{"formula": "LaCu₂Zn₃", "sg": "P6/mmm", "xc": "r2SCAN", "wavelength of the reflectance dip [nm]": 550, "dip reflectance [%]": 52}
{"formula": "NbO₂", "sg": "P2/c", "xc": "r2SCAN", "wavelength of the reflectance dip [nm]": 520, "dip reflectance [%]": 19}
{"formula": "Pd₂HfSb", "sg": "P4/mmm", "xc": "r2SCAN", "wavelength of the reflectance dip [nm]": 460, "dip reflectance [%]": 47}
{"formula": "Sc₄ZrGa₅", "sg": "P4/mmm", "xc": "r2SCAN", "wavelength of the reflectance dip [nm]": 700, "dip reflectance [%]": 47}
{"formula": "Ti4ZnC2Sb", "sg": "P-6m2", "xc": "r2SCAN", "wavelength of the reflectance dip [nm]": 410, "dip reflectance [%]": 40}
{"formula": "RhAuBi₄", "sg": "P4/mmm", "xc": "r²SCAN+rVV10", "wavelength of the reflectance dip [nm]": 520, "dip reflectance [%]": 56}
{"formula": "Mg₄Pd₂InAl", "sg": "P6̄m2", "xc": "r2SCAN", "wavelength of the reflectance dip [nm]": 460, "dip reflectance [%]": 50}
{"formula": "Ti2BiS", "sg": "R3m", "xc": "r2SCAN", "wavelength of the reflectance dip [nm]": 410, "dip reflectance [%]": 47}
{"formula": "TbCo₂B₂", "sg": "I4/mmm", "xc": "r2SCAN", "wavelength of the reflectance dip [nm]": 410, "dip reflectance [%]": 35}
{"formula": "Y₂Ir₂Si", "sg": "C2/c", "xc": "r2SCAN", "wavelength of the reflectance dip [nm]": 520, "dip reflectance [%]": 40}
{"formula": "Ca₂Ni₄Ge₃Sb", "sg": "P4̄m2", "xc": "r2SCAN", "wavelength of the reflectance dip [nm]": 430, "dip reflectance [%]": 34}
{"formula": "La₆GeP₂S₃", "sg": "C2/m", "xc": "r²SCAN+rVV10", "wavelength of the reflectance dip [nm]": 610, "dip reflectance [%]": 21}
{"formula": "BaCa₂Zn₄", "sg": "Immm", "xc": "r2SCAN", "wavelength of the reflectance dip [nm]": 740, "dip reflectance [%]": 67}
{"formula": "Mg2Cu2Al3", "sg": "C2/m", "xc": "r2SCAN", "wavelength of the reflectance dip [nm]": 520, "dip reflectance [%]": 63}
{"formula": "ZrPt₄Al₃", "sg": "R3̄m", "xc": "r2SCAN", "wavelength of the reflectance dip [nm]": 420, "dip reflectance [%]": 38}
{"formula": "Sr3Pd2Zn2P4", "sg": "P-3m1", "xc": "r2SCAN", "wavelength of the reflectance dip [nm]": 450, "dip reflectance [%]": 30}